{"formula": "tetragonal Ag₃BiGa₂Se₆", "sg": "#82", "xc": "HSE", "theoretical band gap [eV]": 1.73}
{"formula": "monoclinic Al₂Si₂O₇", "sg": "#14", "xc": "GGA-PBEsol", "G_Hill [GPa]": 79.75, "E_Hill [GPa]": 200.9, "Poisson's ratio (Hill)": 0.260, "speed of sound (longitudinal, polycrystalline) [km/s]": 8.760, "transverse sound velocity v_t of the polycrystalline aggregate [km/s]": 4.991}
{"formula": "CN6O", "sg": "Pnma", "case": "+2.25% biaxial strain in the (001) plane, other dimensions held", "xc": "LDA", "theoretical band gap [eV]": 3.48}
{"formula": "VRh3", "sg": "Pm-3m", "case": "+1.6% biaxial strain in the (001) plane", "xc": "PBEsol+SOC", "remark": "doubtful: the average over energy may be far from the value at the Fermi level itself, and can even change the other way", "mean density of states in a window of roughly ±0.2 eV centred on E_F [states/eV per atom]": 0.641}